DFT results

At the DFT (r2SCAN) level, Be2CaN2 in I4/mcm, #140 (at a temperature of 600 K) shows a median mean free path (MFP) of heat-conducting phonons of 4.3 nm, a median speed of heat-carrying phonons of 5.0 km/s and a median relaxation time of heat-carrying phonons of 1.1 ps.
According to DFT (r2SCAN), BeZn2MgO4 in I-42m, #121 (at a temperature of 600 K) has a median mean free path (MFP) of heat-conducting phonons of 27 nm, a median speed of heat-carrying phonons of 3.6 km/s and a median relaxation time of heat-carrying phonons of 7.1 ps.
According to DFT (r2SCAN), Ca2ZnMoO6 in R3 (at 300 K) has a median mean free path (MFP) of heat-conducting phonons of 14 nm, a median speed of heat-carrying phonons of 3.0 km/s and a median relaxation time of heat-carrying phonons of 4.4 ps.
At the r²SCAN+rVV10 level, VSe3 in P2_1/m, #11 (at a temperature of 300 K) shows a median mean free path (MFP) of heat-conducting phonons of 36 nm, a median speed of heat-carrying phonons of 1.9 km/s and a median relaxation time of heat-carrying phonons of 14 ps.